Calculated properties

compound & symmetry & theory & softest optical mode frequency at q = 0 (negative if unstable) [cm^-1] \\
\hline
monoclinic IrV4 & C2/m & r²SCAN & 144.4 \\